Calculated properties

- Y3AsS2(100) surface [Immm, orthorhombic], 5.9 Å slab: DFT-HSE06 workfunction 2.8 eV